MnCo₄Pd (No. 10) by optB88-vdW → density of states within about 0.2 eV of the Fermi level 0.912 states/eV per atom, spin polarisation near the Fermi level -56.21 %, largest spin moment on one atom 3.340 μB
RbNaH2 (Amm2) by r²SCAN → density 2.222 g/cm³, mean distance to the nearest neighbour 2.478 Å, lattice constant a 6.513 Å, lattice constant b 11.47 Å, lattice constant c 6.628 Å, mean distance from Na to its 6 nearest neighbours 2.644 Å
As2Se2IBr (Pm) by MACE-MPA-0+D3(BJ) (machine-learned potential) → highest zone-centre vibration of the computed cell 249.3 cm⁻¹, energy of mixing from AsSeBr and AsSeI in the P21/m structure 1.576 meV/atom
BaCuSn₃ (No. 107), -0.5% biaxial strain in the (100) plane by r2SCAN+SOC → calculated band gap 0.00 eV